[hybrid DFT (HSE06)] YScCu (I4mm), on the lattice of YScAg: density of states within about 0.2 eV of the Fermi level = 0.599 states/eV per atom, spin polarisation near the Fermi level = -7.10 %, largest spin moment on one atom = 0.070 μB
[hybrid DFT (HSE06)] TaBa₂O₄ (I4/mmm, No. 139), at p = 2 GPa: lowest optical phonon at the zone centre (negative if imaginary) = 89.26 cm⁻¹
[LDA (VWN)] SnLu₂Se (R-3m, No. 166), lattice parameters set to La₂SnSe values: calculated band gap = 0.00 eV
[vdW-DF-cx] YCd₂SbO₆ (R3, No. 146): formation energy = -2.08 eV/atom
[PET-OMat-S (machine-learned potential)] HgSb2S2Cl2 (C2/m) (remark: doubtful: it relaxed to a cell whose proportions differ from the given one's by over 8%): bulk modulus = 7 GPa
[vdW-DF2] KNaAsH (P3m1) (remark: without LO-TO splitting): highest zone-center phonon = 1817 cm-1
[DFT (r2SCAN)] Cu₂AgI₄ (P-42m, No. 111), (001) plane strained biaxially by +2.4%, remaining dimensions unchanged: lowest optical phonon at the zone centre (negative if imaginary) = 43.06 cm⁻¹
[DFT (r2SCAN)] MgCaPH (P4/nmm, No. 129): calculated band gap = 1.53 eV